1. gas-phase dissociative ionization e⁻ + LaCl3(py) → LaCl2(py) + Cl⁺ + 2 e⁻, py: pyridine: PBE0-D3(BJ)//ωB97X-D3(BJ) (remark: not checked against measurements) thermochemical onset at 0 K 17.98 eV
2. single Hf adatom on the W(211) surface: transition-state theory on r2SCAN+rVV10 with PBEsol's prefactor (remark: this method missed its lab check on barriers; the program warned about an electronic state; the slab's magnetism may be an artefact) rate constant k_hop(25 °C) per path, easiest direction 110 s⁻¹, rate constant k_hop(100 °C) per path, easiest direction 12000 s⁻¹, rate constant k_hop(250 °C) per path, easiest direction 2.7e+06 s⁻¹, rate constant k_hop(400 °C) per path, easiest direction 5.5e+07 s⁻¹
3. pristine Cu2O(111), surface O atom (bonded to Cu, and to C and Al of the adsorbate; 1.1 Å above the adsorbate-free surface's top heavy atom) beside reacted AlMe2(OiPr) (split into C4H10AlO (on Cu and O) and CH3 (on O)), adsorbed at an areal density of 0.81/nm²: r2SCAN+rVV10 (remark: another termination may be more stable; the surface is metastable, as it has a lower form; includes a rearrangement of the slab; other products may be lower) bonded O–Cu distance 1.87 Å, interatomic distance of the O-C bond (substrate to adsorbate) 1.43 Å, interatomic distance of the O-Al bond (substrate to adsorbate) 1.82 Å
4. Si (space group Fd-3m), interstitial Cu at the Frank partial of vacancy type, Burgers vector 1/3⟨111⟩, line along ⟨110⟩, fault plane (111), core structure: 5/7 ring, with every atom fourfold, one defect per 15.4 Å of line: r²SCAN (remark: this method missed its lab check) binding energy to the dislocation in charge state +1 (positive = attractive) 0.52 eV, binding energy to the dislocation in charge state 0 (positive = attractive) 0.83 eV, binding energy to the dislocation in charge state -1 (positive = attractive) 1.09 eV
5. amorphous In-Ga oxide (In:Ga = 2:1), O atom (bonded to 4 In; 3.40 Å from the defect) at an O vacancy holding one H (charge -1; as H on metal; the missing O was bonded to 4 In; nearest metals In at 2.1 Å, In at 2.2 Å, In at 2.3 Å, In at 2.4 Å and Ga at 2.7 Å): LAK on r2SCAN geometries (remark: such values missed their lab check; a learned potential made the glass; it may ionize in a larger cell; metals trap two of the electrons, and in HSE06 such forms are almost never as stable as charge +1) C_Q(¹⁷O) 1.92 MHz
6. hexagonal lanthanum(III) oxide (space group P-3m1, No. 164), hafnium replacing lanthanum next to hydrogen in an interstitial position, charge state 0, at the O site coordinated by 4 La at 2.37–2.45 Å: r²SCAN La Bader charge (mean of 2 atoms, 3.4 Å from defect centre) 2.06 e, O Bader charge (mean of 2 atoms, 3.6 Å from defect centre) -1.42 e, La Bader charge (mean of 2 atoms, 4.3 Å from defect centre) 2.08 e, Bader effective charge of an individual O atom at a distance of 4.3 Å from the defect center -1.42 e, La Bader charge (mean of 2 atoms, 4.4 Å from defect centre) 2.09 e
7. amorphous In-Zn oxide (In:Zn = 2:1), Zn atom (bonded to 5 O; to 4 O without the defect; 3.82 Å from the defect) at interstitial H (charge +1; as a hydroxyl; nearest metals Zn at 2.4 Å, Zn at 2.5 Å, Zn at 2.5 Å, In at 2.8 Å and Zn at 2.9 Å): LAK on r2SCAN geometries (remark: such values missed their lab check; a learned potential made the glass) ⁶⁷Zn NQCC (C_Q) 21.1 MHz
8. the reaction AlCpI2* → AlI2* + (Cp)* on Al-terminated NiAl(100): rev-vdW-DF2 (remark: this method missed its lab check; an adsorbate's ring lies on the surface, and has nearly left its metal) ETS − EIS, with the adsorbed reactant as initial state 0.07 eV
9. a free-standing (001) film of 6 cation layers cut from polar orthorhombic (Pca21) ZrO2, polar axis c, 1×2 cell, with 2 × (OH⁻ added on the positive face and H⁺ added on the negative face), doped with 2 La for Zr and 1 O vacancy per 53 Å² cell, dopants in the outermost cation layer at the polarization's positive face: r2SCAN+rVV10 (remark: not checked against measurements) mean bond-vector displacement upon doping in cation plane 1, counted from the positive polarization face 0.88 Å, mean bond-vector displacement upon doping in cation plane 2, counted from the positive polarization face 0.25 Å, mean bond-vector displacement upon doping in cation plane 3, counted from the positive polarization face 0.08 Å, mean bond-vector displacement upon doping in cation plane 4, counted from the positive polarization face 0.03 Å, mean bond-vector displacement upon doping in cation plane 5, counted from the positive polarization face 0.02 Å, mean bond-vector displacement upon doping in cation plane 6, counted from the positive polarization face 0.01 Å
10. zinc blende GaN with Be on 12.5% of the cation sites and Ge on 12.5% of the cation sites, stress-free, one quasi-random Ga36Be6Ge6N48 cell: r²SCAN (remark: not checked against measurements) cell length a 4.430 Å
11. Ru diffusion along the Σ3(112)[1-10] symmetric tilt GB in fcc Rh: GGA-PBEsol (remark: the same calculation in r2SCAN missed its lab check; not relaxed in its magnetic state) activation energy in the easiest direction minus the bulk value -1.48 eV, segregation-corrected activation energy difference, Qgb + E_seg − Q_bulk (easiest direction) -1.50 eV
12. isolated Cl adatom on a 1T-HfS2 monolayer: transition-state theory on HSE06//r2SCAN+rVV10 (remark: the same calculation in r2SCAN+rVV10 missed its lab check on barriers; the prefactor is assumed, and may be tenfold off) rate constant k_hop(25 °C) per path, easiest direction 2.1e+09 s⁻¹, rate constant k_hop(100 °C) per path, easiest direction 1.3e+10 s⁻¹, rate constant k_hop(250 °C) per path, easiest direction 1.2e+11 s⁻¹, rate constant k_hop(400 °C) per path, easiest direction 4.1e+11 s⁻¹
13. amorphous oxide with a metal composition of In:Ga:Zn = 1:4:1, Zn atom (bonded to 4 O and 1 H; to 5 O without the defect; 1.76 Å from the defect) at an O vacancy holding one H (charge +1; as H on metal; the missing O was bonded to 1 In, 2 Ga and 1 Zn; nearest metals Ga at 1.8 Å, Zn at 2.1 Å, Ga at 2.3 Å, In at 2.4 Å and Ga at 3.5 Å): r²SCAN (remark: such values missed their lab check; a learned potential made the glass) ⁶⁷Zn NQCC (C_Q) 21.5 MHz, ηQ 0.37
14. H_i near the a-Al2O3/bixbyite In2O3(001) interface, 2.1 Å inside a-Al2O3 from interface 1, coordinated by 1 O (q = +1) or 1 Al (q = -1): r²SCAN (remark: one site in one model; shallow levels aren't counted) thermodynamically stable charge state for all Fermi levels in the gap of bixbyite In2O3 1 e
15. reaction IrCp(CO)2* → Ir(CO)2* + (Cp)* on Ir(111) precovered with 3.7 NH per nm², in-plane cell area 1.61 nm²: harmonic transition-state theory on r2SCAN+rVV10//rev-vdW-DF2 (remark: the same calculation in rev-vdW-DF2 missed its lab check on clean surfaces' barriers; the layer has a lower arrangement that the search missed; the search may have missed a lower arrangement of the layer; may be too fast, as any rise to the separated fragments isn't counted) base-10 logarithm of the reaction probability per incident gas molecule at 300 °C, if not blocked by the layer 0.0
16. monoclinic hafnium dioxide (space group P21/c, No. 14), calcium replacing hafnium next to fluorine in an interstitial position, total magnetic moment 1 μB for q = -2 and 0 μB for q = -3, metastable configuration at q = -3: DD-r2SCAN (remark: one charge is never the lowest (negative U); such barriers missed their lab check, and real ones can be far lower) classical thermal barrier for electron capture from the 1D configuration-coordinate model, starting charge state -2 0.45 eV, Marcus barrier for electron capture in charge state -2 0.62 eV
17. PtAl (space group P213, No. 198), freestanding 1.22 nm (100) film, 10 atomic layers, Al/Pt termination on both surfaces, each cut 0.92 Å above the next Al/Pt layer, ordered H adlayer on the top surface at 4.2 atoms/nm², T = 300 K, transport along the lower-conductance in-plane <100> direction: PBEsol on rescaled r2SCAN geometries (remark: not checked against measurements) ballistic conductance divided by width (Gb/W) 4.32 G₀/nm, G_ballistic/A 0.275 ×10¹⁵ S/m², ballistic conductance per unit area normalised by its bulk value 1.32, fraction of bulk conductivity at the same constant scattering time 1.08, G_bal/G_bal,clean along the same crystal direction 0.845
18. RhAl (rhodium aluminide) (space group Pm-3m, No. 221), titanium diffusing by the vacancy mechanism, occupying the Rh lattice site, associated with a missing Rh atom: optB86b-vdW on r2SCAN geometries (remark: the same calculation in r2SCAN missed its lab check; an upper bound) Ea for diffusion at constant cv 3.29 eV
19. rutile TiO2 with 1 Ga for Ti and 1 interstitial Li in 16 formula units, lowest arrangement found, stress-free, space group Cm: r2SCAN+rVV10 (remark: not checked against measurements; the rutile cell can't hold a distortion that may lower it) ECN of Ga 6, maximum gallium offset with respect to its site in the ideal structure 0.01 Å, maximum oxygen offset with respect to its site in the ideal structure 0.15 Å, average bond length at the Li sites 1.943 Å, shortest Li–ligand distance 1.818 Å, ECN of Li 5
20. amorphous Ga-Zn oxide (Ga:Zn = 2:1), O atom (bonded to 2 Ga and 1 Zn; 2.18 Å from the defect) at interstitial H (charge -1; as a hydroxyl; nearest metals Ga at 2.4 Å, Zn at 2.5 Å, Zn at 2.7 Å, Ga at 3.2 Å and Ga at 3.2 Å): LAK on r2SCAN geometries (remark: such values missed their lab check; a learned potential made the glass; metals trap two of the electrons) C_Q(¹⁷O) 3.84 MHz
21. the gas-phase protolysis MoH2(EtCp)2 + N2H4 → MoH2(NH2NH)(EtCp) + EtCpH, EtCpH: 1-ethylcyclopentadiene: ωB97M-V//ωB97X-D3(BJ) (remark: this method missed its lab check on transition metals' reaction enthalpies) enthalpy of reaction at 298 K 144.0 kJ/mol, reaction free energy ΔG at 100 °C and 1 bar 132.4 kJ/mol, reaction free energy ΔG at 200 °C and 1 bar 128.7 kJ/mol, reaction free energy ΔG at 300 °C and 1 bar 125.0 kJ/mol, reaction free energy ΔG at 400 °C and 1 bar 121.2 kJ/mol
22. bare (110)-oriented Mo, band of the W-F stretch of F bonded to W (one mode per cell) at the reacting site before the step WF5* → WF4* + F* (earlier: WF6 dissociates at its bond to F), in-plane cell area of 1.1 nm²: GGA-PBEsol average bond length for the stretching mode 1.912 Å
23. H_i in a-In-Si-Zn-O (In:Si:Zn = 3:1:2), EF − E_CBM = 0, Δμ = 0 with respect to ½H2: r²SCAN (remark: a learned potential made the glass; not checked against measurements) site-to-site standard deviation of the formation energy in charge state +1 0.29 eV, RMS deviation of the formation energy from its site average (q = -1, q = -1 limited to hydride configurations) 0.40 eV
24. reaction HOCl + SiH(OH)2(SiH3) → HCl + SiH(OH)2(OSiH3) in aqueous solution, pure water as a continuum only, non-dissociated solutes at 1 mol/L: ωB97M-V/SMD//B3LYP-D4 (remark: checked against only a few measurements) reaction free energy at 25 °C -464.4 kJ/mol, ΔrE (electronic) -472.6 kJ/mol